Simulation summary

According to r2SCAN+rVV10, a top Mn atom (originally bonded to 5 Cl) carrying 2 NMe3 on (10$\bar{1}$4) surface of MnCl$_2$ (in-plane supercell area: 1.58 nm2) (remark: a state may be metastable) has a Bader charge of the Mn atom of 1.42 e, a total Bader charge of the ligands of 0.16 e, an outward displacement of the Mn atom of 1.52 Å, a length of the Mn atom's shortest bond to the surface of 2.48 Å and a number of the Mn atom's remaining bonds to the surface of 3.